DFT results

Hf2Sn2S3Se5 in P3m1, V_{Hf}^{0} defect (next to 6 Se), 36-atom cell; PBEsol (remark: doubtful: the moment doesn't fit the electron count, so bands are partly filled on this k-mesh); cell spin magnetic moment 1.161 Bohr magnetons; largest single-site spin moment (m_max) 0.205 Bohr magnetons
CaMgTi2O6 in R3, Ga_{Mg} defect, 1 in 4; PBEsol; cell spin magnetic moment 0.993 Bohr magnetons; largest single-site spin moment (m_max) 0.101 Bohr magnetons
Ga2Al2P3As in P3m1, V_{Al}^{0} defect (next to 4 P), 32-atom cell; r2SCAN (remark: doubtful: the moment doesn't fit the electron count, so bands are partly filled on this k-mesh); cell spin magnetic moment 1.222 Bohr magnetons; largest single-site spin moment (m_max) 0.397 Bohr magnetons
ordered Sc0.5In0.5N in R3m, Si_{N} defect (site 1 of 8), 1 in 24; r2SCAN+D3(BJ) (remark: doubtful: the cell isn't fully relaxed); cell spin magnetic moment 0.833 Bohr magnetons; largest single-site spin moment (m_max) 0.244 Bohr magnetons
Cu2HgGeS3Se in Cm, Ga_{Hg} defect, 1 in 4; HSEsol (remark: doubtful); cell spin magnetic moment 0.000 Bohr magnetons; largest single-site spin moment (m_max) 0.000 Bohr magnetons
Al5PAs2Sb2 in R3m, neutral Cu interstitial, 40-atom cell; LDA (remark: doubtful: the moment doesn't fit the electron count, so bands are partly filled on this k-mesh); cell spin magnetic moment 0.532 Bohr magnetons; largest single-site spin moment (m_max) 0.047 Bohr magnetons
L10 CoPt in P4/mmm, As substituting for Co, 1 in 16; N12 (remark: doubtful); cell spin magnetic moment 32 Bohr magnetons
Al2B5N7 in R3m, C_{N} defect (site 4 of 7), 3.57% C; HLE16 (remark: doubtful); cell spin magnetic moment 0.191 Bohr magnetons; largest single-site spin moment (m_max) 0.035 Bohr magnetons
CaBi2HfO6 in R3, Hg substituting for Bi (site 2 of 2), 1 in 6; TASK; cell spin magnetic moment 1 Bohr magnetons; largest single-site spin moment (m_max) 0.198 Bohr magnetons
CaCoS2O8 in C2/m, Cu_{i}^{0} defect, 36-atom cell; PBEsol; cell spin magnetic moment 8 Bohr magnetons; largest single-site spin moment (m_max) 2.338 Bohr magnetons
InGa7TeSe7 in P3m1, neutral Ga vacancy (site 2 of 7), 48-atom cell; HSE06+D3(BJ) (remark: doubtful: a missing or small moment may come from starting with too little spin, or none); cell spin magnetic moment 0.000 Bohr magnetons; largest single-site spin moment (m_max) 0.000 Bohr magnetons
RuCo2Ni in P3m1, neutral Ru-on-Co antisite (next to 9 Co and 3 Ni), 36-atom cell; r2SCAN (remark: doubtful); cell spin magnetic moment 38.45 Bohr magnetons
Cu2CoSnSe4 in I-42m, Pb substituting for Cu, 1 in 8; PBEsol+SOC (remark: doubtful); cell spin magnetic moment 0.003 Bohr magnetons; largest single-site spin moment (m_max) 1.923 Bohr magnetons; max. abs. orbital moment on a single atom 0.199 Bohr magnetons
Sc2IrBiO8 in Cmmm, neutral Bi-on-Sc antisite, 24-atom cell; BEEF-vdW (remark: not the ground state; doubtful: the moment doesn't fit the electron count, so bands are partly filled on this k-mesh); cell spin magnetic moment 1.675 Bohr magnetons; largest single-site spin moment (m_max) 0.843 Bohr magnetons
Ti3Pt3GeSi2 in Imm2, V_{Ge}^{0} defect, 36-atom cell; BEEF-vdW (remark: doubtful: the moment doesn't fit the electron count, so bands are partly filled on this k-mesh); cell spin magnetic moment 0.889 Bohr magnetons; largest single-site spin moment (m_max) 0.161 Bohr magnetons
Ruddlesden-Popper Sr2TiO4 in I4/mmm, Mo substituting for Ti, 1 in 5; r2SCAN+rVV10 (remark: doubtful: the moment doesn't fit the electron count, so bands are partly filled on this k-mesh); cell spin magnetic moment 1.778 Bohr magnetons; largest single-site spin moment (m_max) 0.951 Bohr magnetons